Simulation summary

Formula, Space group, System, Functional, Remark, Result
In2BiTe, "R-3m, #166", -, r2SCAN meta-GGA, -, SC gap 0.27 meV; relative spread of the superconducting gap 20 %; London penetration depth λL 43 nm; superconducting coherence length 480 nm; phonon-enhanced Sommerfeld coefficient 5.8 mJ/(K² mol of formula units); N(EF) for both spins 0.37 per eV per atom
CaCo2Ga3, "Cmcm, #63", -, r2SCAN meta-GGA, without LO-TO splitting, ω_max(Γ) 300 cm-1
BaZnP2O7, "P-1, #2", at T = 600 K, r2SCAN meta-GGA, -, median mean free path of heat-carrying phonons 4.1 nm; thermal-conductivity-weighted median phonon group velocity 2.4 km/s; median phonon lifetime (heat-carrying modes) 1.7 ps
Dy3GaS6, "Cmc2_1, #36", -, r2SCAN meta-GGA, -, Dy-projected mean phonon frequency 105 cm-1; Ga-projected mean phonon frequency 184 cm-1; S-projected mean phonon frequency 245 cm-1